Simulation summary

We ran evGW0@r²SCAN on ScAgO2 (P6_3/mmc, hexagonal) (external pressure of 8 GPa) and found that its computed minimum direct band gap is 4.284 eV. When MnHfF6 (R-3, rhombohedral) (fixed MnTiF6 cell) is calculated with WC, the computed energy band gap is 2.79 eV. We ran r²SCAN on BaLi2AlS4 (I222) (on the lattice of BaAg2AlS4) (remark: doubtful) and found that its room-temperature resistivity is 341.0 uOhm cm. Experiment gives Ta (Im-3m) a resistivity of 12.45 μΩ cm (293 K). When body-centered cubic tantalum is calculated with r²SCAN, the room-temperature resistivity is 14.2 uOhm cm. We ran r²SCAN on ordered LaIn0.5Al0.5 (Fm-3m, cubic) and found that its DOS near E_F (about ±0.2 eV) is 0.389 states/eV per atom, its Fermi velocity averaged over the Fermi surface is 4.691 10⁵ m/s, its unscreened plasma energy averaged over polarisation directions is 3.153 eV and its product of resistivity and electron mean free path, averaged over directions is 33.97 10⁻¹⁶ Ω m². When V2Ga (I4/mmm, tetragonal) is calculated with r²SCAN, the elastic stiffness constant C13 is 112.4 GPa, the elastic stiffness constant C33 is 266.5 GPa, the elastic stiffness constant C44 is 116.8 GPa, the Poisson's ratio (Voigt–Reuss–Hill average) is 0.272, the polycrystalline P-wave velocity is 6.519 km/s and the transverse wave speed c_T in a polycrystalline solid is 3.648 km/s. When ZnWF6 (P312, trigonal) is calculated with MACE-MPA-0 (machine-learned potential), the lowest optical phonon frequency at Γ (imaginary shown as negative) is 97.37 cm-1. We ran rVV10 on Sn3TaSe6Te2 (P2/m) and found that its ΔE_f is -0.31 eV atom⁻¹.